According to r2SCAN+rVV10, the reaction AsH2C(CH3)3(g) → AsHC(CH3)3* + H* (dissociative adsorption) at the two atoms of one dimer (bare Ge and bare Ge) on otherwise H-covered Si(001) with a (2×1) reconstruction (2.36 nm² cell) has a transition-state interatomic distance of the As–Ge bond made in the reaction of 2.44 Å, a transition-state interatomic distance of the H–Ge bond made in the reaction of 2.15 Å, a TS bond length of the As–H bond that is cleaved of 1.65 Å and a lower bound on ν‡ (imaginary mode, absolute value) of 682 cm^-1.